Calculated properties

[rev-vdW-DF2] Au3GeS4 in I-42m, #121: calculated bandgap energy = 0.00 eV
[DD-RSH-CAM] SrSnV2O8 in P-3m1, #164, -3% biaxial strain parallel to (11-20): calculated bandgap energy = 6.84 eV